DFT results

barium silver zirconium telluride BaAg2ZrTe4 in Cmm2, at a pressure of 4 GPa by DFT (PBE) -> lattice constant a 8.645 Å, lattice constant b 10.18 Å, lattice constant c 5.592 Å, density 6.444 g/cm³, mean distance to the nearest neighbour 2.821 Å
Mo3VGe4Si4 in Imm2, (001) biaxial strain, ε = +1.2% by DFT (PBE) -> lattice constant a 4.666 Å, lattice constant b 9.334 Å, lattice constant c 8.045 Å, density 7.029 g/cm³, mean distance to the nearest neighbour 2.628 Å, shortest distance from Si to its first shell of neighbours 2.598 Å